First-principles data

| Compound | Symmetry | System | Method | Theoretical direct band gap [eV] | expt. |
|---|---|---|---|---|---|
| GeO2 | I41/amd | - | HSE06@PBE | 4.779 | GeO2 (rutile, P42/mnm): band gap 4.68 eV |
| perovskite KZnF3 | Pm-3m | at 3 GPa | PBE0@PBE | 8.994 | - |